DFT results

Pd at the Cu Σ11 (332) symmetric tilt GB with [1-10] tilt axis (fcc), solute coverage of one atom per 1.20 nm² | DFT-r2SCAN (remark: this method missed its lab check) | solute binding energy at the most stable site relative to a substitutional site in bulk Cu, negative if bound: -0.26 eV